First-principles data

We ran revTPSS on hexagonal scandium phosphide [P6$_{3}$/mmc, #194] and found that its DOS within ~0.2 eV of E$_{F}$ is 0.158 states/eV per atom and its Fermi-surface average of v$_{F}$ is 4.939 10⁵ m/s.
When monoclinic V$_{2}$InO$_{6}$ [C2/m, #12] (under biaxial strain of +2.25% in the (001) plane, other dimensions fixed) is calculated with DFT-r2SCAN, the DOS within ~0.2 eV of E$_{F}$ is 0.269 states/eV per atom, the DOS spin polarization near E$_{F}$ is 100 %, the maximum atom-resolved spin moment is 0.554 μ_B, the strain energy E$_{s}$ is 13.38 meV/atom and the direction-averaged in-plane stress σ$_{ip}$ (positive for tension) is 8.262 GPa.
When tetragonal W$_{3}$Si$_{2}$ [P4/mbm, #127] ((001) biaxial strain, ε = -2%) is calculated with r²SCAN+SOC, the DOS within ~0.2 eV of E$_{F}$ is 0.469 states/eV per atom and the direction-averaged in-plane stress σ$_{ip}$ (positive for tension) is -6.827 GPa.
We ran r²SCAN+D4 on monoclinic SbTeSe$_{3}$ [P2$_{1}$/m, #11] (at a pressure of 1.5 GPa) (remark: doubtful: the cell's symmetry or starting geometry may have kept it from a lower structure) and found that its DOS within ~0.2 eV of E$_{F}$ is 0.363 states/eV per atom.
When Li8Cu [I4/mmm] (+2% biaxial strain in the (100) plane) is calculated with BEEF-vdW, the DOS within ~0.2 eV of E$_{F}$ is 0.467 states/eV per atom.
When hexagonal AuPb [P6$_{3}$/mmc, #194] is calculated with r²SCAN-L, the DOS within ~0.2 eV of E$_{F}$ is 0.356 states/eV per atom and the Fermi-surface average of v$_{F}$ is 11.29 10⁵ m/s.
We ran rev-vdW-DF2 on Hf2ReS5Te [Cm] (remark: doubtful: the average over energy may be far from the value at the Fermi level itself, and can even change the other way) and found that its DOS within ~0.2 eV of E$_{F}$ is 0.394 states/eV per atom.
We ran DFT-PBEsol on rhombohedral Sc$_{4}$AgCu$_{2}$Zn [R$\bar{3}$m, #166] and found that its DOS within ~0.2 eV of E$_{F}$ is 0.772 states/eV per atom, its G$_{H}$ is 39.05 GPa, its Young's modulus E in the Hill approximation is 102.7 GPa, its elastic stiffness coefficient c$_{11}$ is 155.0 GPa, its elastic stiffness coefficient c$_{12}$ is 66.96 GPa and its elastic stiffness coefficient c$_{13}$ is 57.59 GPa.
We ran DFT-r2SCAN on tetragonal LaRhAl$_{4}$Si$_{2}$ [P4/mmm, #123] and found that its DOS within ~0.2 eV of E$_{F}$ is 0.284 states/eV per atom, its G$_{H}$ is 54.36 GPa, its Young's modulus E in the Hill approximation is 139.3 GPa, its elastic stiffness coefficient c$_{11}$ is 173.7 GPa, its elastic stiffness coefficient c$_{12}$ is 72.94 GPa and its elastic stiffness coefficient c$_{13}$ is 69.95 GPa.
We ran rVV10 on GeMnSe4 [C2/m] and found that its DOS within ~0.2 eV of E$_{F}$ is 0.419 states/eV per atom, its DOS spin polarization near E$_{F}$ is -9.22 %, its G$_{H}$ is 17.62 GPa, its Young's modulus E in the Hill approximation is 46.48 GPa, its maximum atom-resolved spin moment is 2.758 μ_B and its ν (Hill average) is 0.319.
We ran DFT-PBEsol on Lu2N [P63mc] and found that its DOS within ~0.2 eV of E$_{F}$ is 0.716 states/eV per atom.
When Ti$_{2}$SiC MAX phase is calculated with DFT (LDA) (remark: doubtful), the DOS within ~0.2 eV of E$_{F}$ is 0.378 states/eV per atom.
We ran DFT-PBEsol on orthorhombic Mg$_{5}$Zn [Amm2, #38] ((100) biaxial strain, ε = +1%) and found that its DOS within ~0.2 eV of E$_{F}$ is 0.352 states/eV per atom, its strain energy E$_{s}$ is 1.170 meV/atom and its direction-averaged in-plane stress σ$_{ip}$ (positive for tension) is 0.898 GPa.
When Ta5W4Mo [P4/mmm] (-3% uniaxial strain along [110]) is calculated with DFT-HSE06, the DOS within ~0.2 eV of E$_{F}$ is 0.558 states/eV per atom and the axial stress under uniaxial loading (tensile positive) is -6.590 GPa.
When trigonal HfPtSe$_{2}$Te$_{2}$ [P$\bar{3}$m1, #164] is calculated with v2-sregTM, the DOS within ~0.2 eV of E$_{F}$ is 0.188 states/eV per atom.
When SnZnSeTe [R3m] is calculated with rVV10, the DOS within ~0.2 eV of E$_{F}$ is 0.043 states/eV per atom.
We ran DFT-PBEsol on monoclinic BaRuN$_{3}$ [C2/m, #12] and found that its DOS within ~0.2 eV of E$_{F}$ is 0.279 states/eV per atom and its E − E(Pmc21) is 21.43 meV/atom.
When orthorhombic Zr$_{2}$Te [Cmcm, #63] ((010) biaxial strain, ε = -3%) is calculated with DFT-HSE06, the DOS within ~0.2 eV of E$_{F}$ is 0.392 states/eV per atom, the strain energy E$_{s}$ is 25.31 meV/atom and the direction-averaged in-plane stress σ$_{ip}$ (positive for tension) is -6.447 GPa.
When tetragonal FePt$_{4}$Zn [P4/mmm, #123] is calculated with DFT-PBEsol, the DOS within ~0.2 eV of E$_{F}$ is 0.609 states/eV per atom, the DOS spin polarization near E$_{F}$ is -16.29 %, the G$_{H}$ is 87.62 GPa, the Young's modulus E in the Hill approximation is 234.3 GPa, the elastic stiffness coefficient c$_{11}$ is 412.8 GPa and the elastic stiffness coefficient c$_{12}$ is 126.6 GPa.
We ran DFT (LDA) on orthorhombic SrPd$_{2}$AsP$_{3}$ [Imm2, #44] ((010) biaxial strain, ε = -1.6%) and found that its DOS within ~0.2 eV of E$_{F}$ is 0.176 states/eV per atom, its strain energy E$_{s}$ is 6.287 meV/atom and its direction-averaged in-plane stress σ$_{ip}$ (positive for tension) is -3.416 GPa.
When HoCo3B2 [P6/mmm] is calculated with MGGAC (remark: doubtful), the DOS within ~0.2 eV of E$_{F}$ is 0.936 states/eV per atom and the DOS spin polarization near E$_{F}$ is -69.73 %.
We ran DFT-HSE06 on PdPt3In4 [Im-3m] (-0.75% uniaxial strain along [110]) and found that its DOS within ~0.2 eV of E$_{F}$ is 0.287 states/eV per atom, its strain energy E$_{s}$ is -0.539 meV/atom and its axial stress under uniaxial loading (tensile positive) is 0.137 GPa.
We ran DFT-PBEsol on rhombohedral zinc diphosphide [R3m, #160] ((11$\bar{2}$0) biaxial strain, ε = +0.5%) and found that its DOS within ~0.2 eV of E$_{F}$ is 0.310 states/eV per atom, its Fermi-surface average of v$_{F}$ is 9.839 10⁵ m/s, its strain energy E$_{s}$ is 0.306 meV/atom and its direction-averaged in-plane stress σ$_{ip}$ (positive for tension) is 0.810 GPa.
We ran DFT-r2SCAN on tetragonal FeCo$_{4}$In$_{5}$ [P4/mmm, #123] and found that its DOS within ~0.2 eV of E$_{F}$ is 0.580 states/eV per atom, its DOS spin polarization near E$_{F}$ is -32.88 % and its maximum atom-resolved spin moment is 2.730 μ_B.